Calculated properties

Task: estimate the MACE-MPA-0 (machine-learned potential) result for AlInO$_{3}$ (P6$_{3}$/mmc, No. 194).
Answer: elastic stiffness c44 115.3 GPa, Voigt-Reuss-Hill Poisson ratio ν$_{VRH}$ 0.290, speed of sound (longitudinal, polycrystalline) 7.257 km s⁻¹, polycrystalline transverse sound velocity 3.949 km s⁻¹ and θ$_{D}$ from the mean sound velocity 585.7 K